Simulation summary

HSE06 hybrid DFT predicts that NbPd2 (space group Immm) (at 6 GPa) has a calculated energy gap of 0.00 eV.